Calculated properties

When trigonal Cl6 Cs1 Mn1 Mo1 [P312, #149] is calculated with DFT-HSE06, the calculated smallest direct band-gap energy Eg,dir is 4.08 eV.
When orthorhombic potassium ruthenate [Pnma, #62] is calculated with DFT-HSE06, the calculated smallest direct band-gap energy Eg,dir is 2.66 eV.
We ran DFT-HSE06 on orthorhombic zirconyl fluoride [Pnna, #52] and found that its calculated smallest direct band-gap energy Eg,dir is 6.32 eV and its calculated E_gap with SO coupling is 6.32 eV.
We ran DFT-HSE06 on trigonal sulfur [P3221, #154] and found that its calculated smallest direct band-gap energy Eg,dir is 3.12 eV and its calculated E_gap with SO coupling is 2.91 eV. Experimentally, S (native sulfur, Fddd) has a band gap of 2.6 eV (approximate).